{"formula": "a Si dangling bond (backed by two C and one N) with P in place of the Si near the interface of nitrided SiO2 on 4H-SiC(11-20)", "case": "0.7 Å into the 4H-SiC from interface 2", "xc": "HSE06 hybrid DFT", "remark": "one site in one model; shallow levels aren't counted", "stable charge with the Fermi level at the VBM of 4H-SiC [e]": 1, "stable charge with the Fermi level at the CBM of 4H-SiC [e]": 0.00}